Calculated properties

[r2SCAN meta-GGA] GaSr2O3Cl in P4/nmm: E_f = -2.7 eV atom⁻¹
[r²SCAN+rVV10] YCs2Se6 in R-3: E_f = -1.1 eV atom⁻¹
[r2SCAN meta-GGA] NbHgS2 in P-6m2: E_f = -0.9 eV atom⁻¹
[r2SCAN meta-GGA] YbLa3 in I4/mmm: E_f = 0.0 eV atom⁻¹